{"compound": "amorphous InGaZnO4", "system": "Ga atom (bonded to 5 O; 2.62 Å from the defect) at interstitial H (charge +1; as a hydroxyl; nearest metals Zn at 2.2 Å, In at 2.5 Å, In at 2.6 Å, Ga at 2.6 Å and In at 2.7 Å)", "method": "LAK on r²SCAN geometries", "remark": "such values missed their lab check; a learned potential made the glass", "gallium-71 quadrupolar coupling C_Q [MHz]": 19.1}